DFT results

one HCl molecule on free-standing monolayer h-BN with a 13-atom hole (the three rings about one B) whose 9 rim atoms each carry one H was studied in rev-vdW-DF2 on r2SCAN+rVV10 geometries (remark: r2SCAN+rVV10 missed its lab check on the few such cases measured; partly strain, at r2SCAN+rVV10's lattice constant), where its ΔE‡ for passage through the sheet from the physisorption well equals 0.078 eV. Within HSE06 on r2SCAN geometries, an In atom (bonded to 5 O; to 6 O without the defect; 3.31 Å from the defect) at an O vacancy (charge +2; the missing O was bonded to 4 Zn; nearest metals Zn at 2.0 Å, Zn at 2.4 Å, Zn at 2.8 Å, Zn at 2.8 Å and Zn at 3.1 Å) in a-InZnO (In:Zn = 1:2) (remark: such values missed their lab check, which had only other elements; a learned potential made the glass; includes a lasting rearrangement of the glass; the sign means little, as η is near 1) is found to have an indium-115 quadrupolar coupling C_Q of 251 MHz. Within RPBE, a N adatom on W(211) (remark: not checked against measurements) is found to have an adsorption energy referenced to the isolated gas-phase atom (negative if bound) of -6.365 eV. aqueous [Sr(C6H5O2)(H2O)7]⁺ (square antiprismatic, singlet, ligand bound by 1 phenolic O, protonated at phenolic O; ligand, in any protonation state: catecholate) was studied in B3LYP-D4/C-PCM with no outer waters, where its r(O–H) for the most positive H equals 0.970 angstrom, its E_ZPE equals 691.0 kJ/mol and its CN(Sr) equals 8. Within r2SCAN, B_Si at the C core of the 30° Shockley partial dislocation in cubic SiC in F4̄3m, cubic (Burgers vector 1/6⟨112⟩, line along ⟨110⟩, glide plane (111), core structure: glide set, with its core atoms paired along the line, one defect per 12.3 Å of line) (remark: not checked against measurements) is found to have a bulk defect level (+1/0) above Ev of 0.01 eV and a bulk defect level (0/-1) above Ev of 0.13 eV. Within ωB97M-V//ωB97X-D3(BJ), the gas-phase silylation Cu(iPr-amd) + SiH2Cl2 → Cu(SiHCl2) + HiPr-amd (HiPr-amd: N,N'-diisopropylacetamidine, iPr-amd: N,N'-diisopropylacetamidinate) (remark: not checked against measurements; the saddle lies below the separated products) is found to have an activation enthalpy at 298 K relative to the separated reactants on the singlet surface of -22.0 kJ/mol. the reaction Ru(CH3)Cp(CO)2* → Ru(cyclo[CCHCHCHCH])(CH3)(CO)2* + H* on Ru(0001) precovered with 6.3 CH3 per nm² (lateral cell area: 1.59 nm²) was studied in RPBE//rev-vdW-DF2 (remark: the layer rearranges into a higher form than its reference, and a lower one may exist; the search may have missed a lower arrangement of the layer), where its ETS(covered) − ETS(clean), both relative to the gas phase equals 2.51 eV. The Sc_Hf–V_O pair in HfZrO₄ in Pc, monoclinic (O site, 2 Hf + 1 Zr neighbours at a mean 2.11 Å, net moment 1 μB at charge 0 and 0 μB at charge -1, metastable form at charge -1) was studied in HISS (remark: such values missed their lab check), where its energy released on relaxing charge state 0 from the equilibrium geometry of charge state -1 to its own equals 1.00 eV, its Huang–Rhys factor in charge state 0, starting from the geometry of charge state -1 equals 25, its effective phonon frequency ħΩ for charge state 0 in the 0/-1 configuration coordinate diagram equals 32 meV, its energy released on relaxing charge state -1 from the equilibrium geometry of charge state 0 to its own equals 0.91 eV, its Huang–Rhys factor in charge state -1, starting from the geometry of charge state 0 equals 24 and its effective phonon frequency ħΩ for charge state -1 in the 0/-1 configuration coordinate diagram equals 31 meV.